r²SCAN+rVV10 on rescaled r²SCAN geometries run on IrO2 (space group P42/mnm), P hopping between interstitial positions (remark: not checked against measurements; reaching this path from the most stable site may cost more) finished: migration barrier for diffusion in three dimensions (without zero-point energy) = 2.95 eV, migration barrier for diffusion in three dimensions (with zero-point energy from r2SCAN) = 2.91 eV
r2SCAN run on TaB2 (space group P6/mmm), O hopping between interstitial positions (remark: not checked against measurements; the real crystal is probably full of vacancies, unlike this ideal one; a lower path may have been missed) finished: migration barrier for diffusion in three dimensions (without zero-point energy) = 1.38 eV, migration barrier for diffusion in three dimensions (with zero-point energy) = 1.33 eV